DFT results

NiRu (Pm-3m, cubic), in the unit cell of NiMn by r2SCAN meta-GGA -> calculated band gap 0.00 eV